First-principles data

HfMnAl (No. 74) / DFT (r2SCAN) / states at Fermi level with spin-orbit coupling 0.73 per eV per atom / cohesive energy with spin-orbit coupling 4.67 eV/atom
Zr3SnB (No. 63) / DFT (r2SCAN) / states at Fermi level with spin-orbit coupling 0.52 per eV per atom
Ti3VIr2 (P-3m1) / DFT (r2SCAN) / states at Fermi level with spin-orbit coupling 0.61 per eV per atom / cohesive energy with spin-orbit coupling 6.03 eV/atom
Ba2PdAu (P4/mmm) / DFT (r2SCAN) / states at Fermi level with spin-orbit coupling 0.47 per eV per atom